compound; space group; case; theory; remark; result
clean Mo(110) surface; -; "reaction [CHO2]* + Mo(CO)6 → [CHO2]Mo(CO)5* + CO at a full inhibitor layer of HCOOH (bound by HCOOH → CHO2* + ½ H2; 7.2 per nm²), less one molecule per cell,, supercell area of 1.54 nm²"; r2SCAN+rVV10; -; "r‡(Mo–O) for the reacting atoms 3.10 Å; r‡(Mo–C) for the reacting atoms 3.00 Å"
RhCl(PF₃)₂* on Rh(111); -; -; rev-vdW-DF2; -; "ZPE change on adsorption -0.01 eV; q_Bader(ads) -0.29 e; work function change upon adsorption at one adsorbate per 1.57 nm² 0.16 eV; highest harmonic vibrational frequency of the adsorbate 838 cm⁻¹"
HBr/fluorinated m-ZrO₂(1̄11) (18.0 F nm⁻²); -; adsorbed as the whole molecule, 0.75 per square nanometre; RPBE-D3//r2SCAN+rVV10; "not checked against measurements; the surface is metastable, as it has a lower form"; E_slab+ads − E_slab − E_ads,free -0.16 eV
interstitial H in amorphous In-Ga-Zn oxide (In:Ga:Zn = 2:1:3); -; Fermi level at the conduction band minimum, against ½H2; HSE06; "a learned potential made the glass; not checked against measurements; some of its traps are shallow in r2SCAN, and may ionise in a larger cell"; formation energy spread (1σ) over sites at charge -1 0.42 eV
tetragonal (P4mm) PbTiO₃(001) sandwiched between short-circuited Pt(001) electrodes; -; 17 cation planes thick, ending in TiO2, fcc Pt strained to fit the film, abrupt single-domain model, with Nb in place of all the outermost cations at its top interface; LDA on r2SCAN+rVV10 geometries; "not checked against measurements; a band edge may be pinned at the Fermi level"; ferroelectric modulation of the two-interface mean electron barrier (P↑ minus P↓) 0.29 eV
non-crystalline Al₂O₃ carrying 7.2 fluorine atoms per nm² of surface; -; O atom (bonded to C) of intact adsorbed CoCp(CO)2, adsorbate coverage of 0.90 per nm²; PBEsol ΔSCF on r2SCAN+rVV10 geometries; "not checked against measurements; one small patch, and a learned potential made the glass; the surface is metastable, as it has a lower form; a bond of the surface opens"; core-level O 1s binding-energy shift (relative to O bonded to C in gaseous CoCp(CO)2) 0.59 eV
α-cristobalite SiO₂(101) with 4.9 Q3 silanols (single Si-OH) per nm²; -; "reaction O-SiH(NMe2)2* + H → O-SiH(NMe2)(NMeCH2)* + H2 (hydrogen abstraction by a radical; following O-H* + SiH(NMe2)3 → O-SiH(NMe2)2* + HNMe2; the grafted Si is bonded to one O of the surface), surface supercell of 1.63 nm²"; rev-vdW-DF2//r2SCAN+rVV10; not checked against measurements; "activation barrier relative to the adsorbed state -0.01 eV; ΔE_TS with reactants at infinite separation as reference -0.07 eV; reverse activation energy from the adsorbed products 0.47 eV; overall activation energy, largest rise from any state to a later one, with desorption included 0.04 eV"
N₂(ads) on F-precovered Ir(111) with an F areal density of 13.6 × 10^14 cm⁻²; -; A = 1.03 nm²; rev-vdW-DF2; this method missed its lab check on clean surfaces; "chemisorption or physisorption energy (negative if bound) -1.02 eV; ΔΔE_ads vs. clean surface (positive = weaker binding) -0.39 eV"
Si(100) (2×1) reconstructed surface with every dimer atom capped by one H; -; reaction Si-H* + AcOH → Si-OAc* + H2 (AcOH = acetic acid), A = 1.18 nm², P = 10 Pa; transition-state theory on ωB97M-V//r2SCAN+rVV10; r2SCAN+rVV10 missed its lab check on sticking probabilities; "log10 of the net rate per site in s⁻¹ at 150 °C, for this reaction in the absence of competing ones -11.1; log10 of the net rate per site in s⁻¹ at 250 °C, for this reaction in the absence of competing ones -8.9; log10 of the net rate per site in s⁻¹ at 350 °C, for this reaction in the absence of competing ones -7.4; log10 of the net rate per site in s⁻¹ at 450 °C, for this reaction in the absence of competing ones -6.3"
gaseous RuCp⁻; -; quintet, anion of: (cyclopentadienyl)ruthenium; PBE0-D3(BJ)//ωB97X-D3(BJ); "the singlet is spin-contaminated, so the true gap may differ much; a ground state's spin is unsure"; ΔE_elec(singlet − quintet) 0.29 eV
freestanding HfO₂ membrane with (011) faces and 8 cation layers, derived from the polar oIII polymorph (Pca2_1); -; 1×2 slab, polar c axis, 1 added F⁻ at the positive face and as many F on O sites at the negative face per 74 Å² cell; r2SCAN+rVV10; not checked against measurements; "average net cation charge from Bader analysis in cation layer 1, counted from the face with positive bound charge 2.62 e; average net cation charge from Bader analysis in cation layer 2, counted from the face with positive bound charge 2.64 e; average net cation charge from Bader analysis in cation layer 3, counted from the face with positive bound charge 2.65 e; average net cation charge from Bader analysis in cation layer 4, counted from the face with positive bound charge 2.66 e; average net cation charge from Bader analysis in cation layer 5, counted from the face with positive bound charge 2.66 e; average net cation charge from Bader analysis in cation layer 6, counted from the face with positive bound charge 2.66 e"
RhCl₂⁺ formation from gas-phase RhCl₃ (e⁻ + RhCl₃ → RhCl₂⁺ + Cl + 2e⁻); -; -; B2GP-PLYP-D3(BJ)//ωB97X-D3(BJ); "not checked against measurements; a ground state's spin is unsure"; thermodynamic energy threshold E_thr at 0 K 12.15 eV
Ti₂CN; I4₁/amd; titanium-site copper, atomically ordered alloy; PBEsol on r2SCAN geometries; not checked against measurements; solution energy of Cu relative to bulk Cu and bulk Ti 5.53 eV
a-GaZnO (Ga:Zn = 2:1); -; "O atom (neighbours Ga at 1.83 Å (which has 4 O), Ga at 1.84 Å (3 O), Zn at 2.07 Å (5 O); 3.01 Å from the defect) at an O vacancy (charge +1; the missing O was bonded to 3 Ga; nearest metals Ga at 1.8 Å, Ga at 1.8 Å, Ga at 2.6 Å, Ga at 3.5 Å and Ga at 3.5 Å)"; r²SCAN; "a learned potential made the glass; this form is never the stable one in HSE06"; "s-like net spin within the atom's PAW radius 0.006 electrons; p spin population ρ_p inside the atom's PAW sphere 0.054 electrons"
monoclinic (P21/c) ZrO2 with Sn on 37.5% of the cation sites; -; stress-free, one quasi-random Zr20Sn12O64 cell; PBEsol; the monoclinic phase is strongly distorted; "mean static dielectric constant at fixed strain 21.1; ε_min^S (static, smallest principal value) 15.8; intermediate principal component of the static permittivity tensor (clamped) 20.8; largest principal static dielectric constant at fixed strain 26.6"
reaction Mo((CH3)3CN)2(N(CH3)2)2* → Mo(CH3C(CH2)(CH3)N)((CH3)3CN)(N(CH3)2)2* + H* on Si-terminated tetragonal MoSi2(112); -; -; r2SCAN+rVV10//rev-vdW-DF2; this method puts whole depositions too far uphill; energy change of the surface reaction, each species adsorbed on its own -0.61 eV
wurtzite GaN; P63mc; interstitial Rh, in its lowest form at each charge; DD-r2SCAN; not checked against measurements; "E(0/−1) - E_VBM 2.85 eV; linear pressure coefficient of ε(0/-1) − E_VBM 10 meV/GPa; pressure coefficient of the energy separation from the (0/-1) level up to the CBM 27 meV/GPa"
a-GaZnO (Ga:Zn = 1:5); -; "O vacancy holding one H (charge -1; with two electrons trapped on metals)"; r²SCAN; "not checked against measurements; a learned potential made the glass; without the cell's charged background, about 0.2 eV higher per unit of positive charge; with the core hole its sign may differ; some sites may ionize in a larger cell; most sites are probably less stable than at charge +1"; "initial-state O 1s ⟨E_B(with defect) − E_B(without defect)⟩ over the same O atoms within 4 Å of the defect (average of 6 sites) -0.10 eV; initial-state O 1s ⟨E_B(with defect) − E_B(without defect)⟩ over the same O atoms within 4 Å of the defect (minimum of 6 sites) -0.33 eV; initial-state O 1s BE shift (avg. over O within 4 Å of the defect vs. same atoms without it, max. of 6 sites) 0.10 eV"
Fe on the Al site at the 180° domain boundary on the (101̄0) plane in wurtzite AlN; -; IDB* (zigzag) domain wall, total defect charge q = 0, one per 93 Å² of wall area, no bowing or kinks during wall motion; HSE06 on r2SCAN+rVV10 geometries; not checked against measurements; "energy barrier for the domain wall to step through the defect in the easier direction 3.006 eV; ΔE‡ of the domain-wall step through the defect, harder direction 3.076 eV; overall activation energy for the domain wall to cross the defect, easier direction 3.120 eV; overall DW propagation barrier across the defect site (harder direction) 3.136 eV; energy barrier for moving the defect-free domain wall over the same wall area 3.071 eV"
beta-Si₃N₄; -; interstitial aluminum, defects of charge +3 at 1×10²⁰ cm⁻³, no scattering by free electrons or holes, mean over crystal directions; HSE06 (partly with r2SCAN force constants) + T-matrix and Boltzmann transport; "the same calculation in r2SCAN missed its lab check on dopants that give free carriers; the defect's scattering is probably a little low; this method makes the pure crystal's conductivity far too high"; excess thermal resistivity at 300 K 3.9 m K/kW
AlMe3 adsorbed on AlN(10-10), with one NH2 on each top Al and one H on each top N; -; adsorbed as the whole molecule, 1.08 per square nanometre; r2SCAN+rVV10; -; "surface deformation energy 0.49 eV; E(adsorbate in adsorbed geometry) − E(relaxed free adsorbate) 0.46 eV; interaction energy of adsorbate and substrate frozen in their adsorbed geometries -2.41 eV; non-local dispersion part of the adsorption energy -0.37 eV"
the gas-phase reaction TiF(OH)3 → Ti(OH)3 + F; -; -; a collision-limit estimate on PBE0-D3(BJ); not checked against measurements; "log10 of an upper bound on the high-pressure rate constant in s⁻¹ at 200 °C -43.5; log10 of an upper bound on the high-pressure rate constant in s⁻¹ at 300 °C -32.9; log10 of an upper bound on the high-pressure rate constant in s⁻¹ at 400 °C -25.5"
an isolated pair of neutral Mg and Zn atoms; -; lowest electronic state found, positive if the Zn end is positive; scalar-relativistic r2SCAN; -; "dipole moment at a separation of 0.5 Å 1.08 D; dipole moment at a separation of 0.6 Å 1.66 D; dipole moment at a separation of 0.7 Å 0.23 D; dipole moment at a separation of 0.8 Å -1.09 D; dipole moment at a separation of 0.9 Å -1.82 D; dipole moment at a separation of 1 Å -2.01 D"
the reaction Ti(CH3)Cl3(g) + 6 SiHCl3(g) → TiSi2(s) + SiCl3CH3(g) + 3 SiCl4(g) + 6 HCl(g); -; -; CCSD(T) with measured sublimation enthalpies and rev-vdW-DF2's formation energy of the solid; -; enthalpy change of the reaction at 298 K 2.85 eV